DFT results

Ag2AlSbSe4 (space group Cmme)
functional: PET-MAD-S 1.6 (machine-learned potential)
average volume per atom: 22 Å³/atom

CaCrO2 (space group P4/mmm)
functional: TPSS
remark: not the ground state
average volume per atom: 12 Å³/atom

Cs2PdS2 (space group Cmc21), -1.2% biaxial strain in the (100) plane
functional: GGA-PBEsol
average volume per atom: 28 Å³/atom

Ta5W3 (space group P4/mmm)
functional: GGA-PBEsol
average volume per atom: 17 Å³/atom

ordered WPbS2.5Se1.5 (space group P3m1), pressurized to 2 GPa
functional: r²SCAN+rVV10
average volume per atom: 21 Å³/atom

ScMnC2 (space group P4/nmm)
functional: GGA-PBEsol
average volume per atom: 10 Å³/atom

C4H4N6S5 (space group P21/c)
functional: HSE06+D3
average volume per atom: 13 Å³/atom

Zr3SnSi (space group Cmmm)
functional: PET-OMat-S (machine-learned potential)
average volume per atom: 21 Å³/atom